First-principles data

Formula; Symmetry; Functional; Mixing energy relative to Cu₂SiS₃ and Cu₂SnS₃ in the Imm2 structure [meV per atom]
Cu₄SnSiS₆; Cm, #8; HSE06 hybrid DFT; 1.974